Simulation summary

alpha-aluminum oxide, Ge–vacancy defect pair (Ge$_{\mathrm{Al}}$–V$_{\mathrm{Al}}$), charge -1, spin 1/2, about C1 symmetry, nucleus: Al with 6 O at 1.84 to 1.99 Å, 1.99 Å from the atom with the most spin / PBEsol on HSE06 geometries / ²⁷Al C$_Q$: 3.37 MHz / Voronoi atomic spin population ρ: -0.004 electrons